First-principles data

crystal; symmetry; case; method; remark; result
amorphous SiO2 with 4.1 OH per nm²; -; "C atom (in a molecule with no bond to the surface; bonded to 3 H and Si; one of 3 alike) of intact adsorbed SiMe3Cl, coverage 0.69 per nm²"; PBEsol ΔSCF on r²SCAN+rVV10 geometries; "not checked against measurements; one small patch, and a learned potential made the glass; the surface is metastable, as it has a lower form"; C 1s core-level shift with respect to C bound to 3 H and Si in gaseous trimethylchlorosilane -0.72 eV
Mo(110), with half a layer of O in threefold hollows (2×1); -; "C atom (bonded to H and 2 C; one of 5 alike) of intact adsorbed benzaldehyde, coverage 0.89 per nm²"; RPBE ΔSCF on r²SCAN+rVV10 geometries; not checked against measurements; core-level C 1s binding-energy shift (relative to C bonded to H and 2 C in gaseous benzaldehyde, 1.38 and 1.39 Å from its heavy neighbours, after adding the adsorbate-free surface's work function) -1.82 eV
O(2×2)/Ru(0001) surface with hcp-site O at 1/4 ML coverage; -; C atom (bonded to O and 2 C) of intact adsorbed acetone, coverage 0.99 per nm²; r²SCAN ΔSCF on r²SCAN+rVV10 geometries; not checked against measurements; "core-level C 1s binding-energy shift (relative to C bonded to O and 2 C in gaseous acetone, after adding the adsorbate-free surface's work function) -2.60 eV; initial-state part of the C 1s shift (relative to C bonded to O and 2 C in gaseous acetone, after adding the adsorbate-free surface's work function) 1.96 eV; final-state (screening) part of the C 1s shift (relative to C bonded to O and 2 C in gaseous acetone, after adding the adsorbate-free surface's work function) -4.56 eV"
bare β-Si3N4 (0001) surface; -; "C atom (in C3H8Si; bonded to 2 H and Si, and to Si of the surface) of reacted SiMe3Cl (split into C3H8Si (on N and Si), H (on N) and Cl (on Si)), coverage 0.67 per nm²"; HSE06 ΔSCF on r²SCAN+rVV10 geometries; "not checked against measurements; the surface is metastable, as it has a lower form; other products may be lower"; C 1s core-level shift with respect to C bound to 3 H and Si in gaseous trimethylchlorosilane -1.32 eV
O-covered Ir(111) (0.25 ML, fcc sites, 2×2); -; "C atom (in C2H5; bonded to 2 H and C, and to O of the surface) of reacted AlEt3 (split into C4H10Al (on Ir and O) and C2H5 (on O)), coverage 0.98 per nm²"; r²SCAN ΔSCF on r²SCAN+rVV10 geometries; "not checked against measurements; other products may be lower"; "core-level C 1s binding-energy shift (relative to C bonded to 2 H, C and Al in gaseous AlEt3, after adding the adsorbate-free surface's work function) 2.19 eV; initial-state part of the C 1s shift (relative to C bonded to 2 H, C and Al in gaseous AlEt3, after adding the adsorbate-free surface's work function) 3.79 eV; final-state (screening) part of the C 1s shift (relative to C bonded to 2 H, C and Al in gaseous AlEt3, after adding the adsorbate-free surface's work function) -1.60 eV"
corundum (Al2O3); -; C_i, charge +4, atom: C with 4 O at 1.37 to 1.43 Å and 2 Al at 2.18 to 2.24 Å, part of the defect; HSE06 ΔSCF on r²SCAN geometries; "such values missed their lab check; metastable, as the same atoms form a lower defect"; C 1s core-level shift with respect to C_Al in the +1 charge state 1.95 eV
C; Fd-3m; Hf on C's site, charge 0, atom: C with 3 C at 1.47 to 1.54 Å and 1 Hf at 1.89 Å, 1.9 Å from the defect; PBEsol ΔSCF on r²SCAN geometries; such values missed their lab check; change in carbon 1s binding energy from its perfect-crystal value -2.11 eV
bare Si(100) slab with p(2×2) dimer buckling; -; "C atom (bonded to 3 H and Si; one of 3 alike) of intact adsorbed SiMe3Cl, coverage 0.85 per nm²"; HSE06 ΔSCF on r²SCAN+rVV10 geometries; "not checked against measurements; at best metastable, as a reacted form is lower"; C 1s core-level shift with respect to C bound to 3 H and Si in gaseous trimethylchlorosilane -0.30 eV